Calculated properties

formula; symmetry; case; theory; remark; isotropic hyperfine constant a(²⁹Si) [MHz]; b(²⁹Si) (A∥ = a + 2b) [MHz]
diamond cubic silicon; No. 227; zirconium in an interstitial position, charge +1, spin 3/2, about Td symmetry, nucleus: Si with 4 Si at 2.32 to 2.47 Å and 1 Zr at 2.53 Å, 2.53 Å from the atom with the most spin, mean of 4 alike; HSE06; the isotropic part lacks core polarization; -1.95; -0.84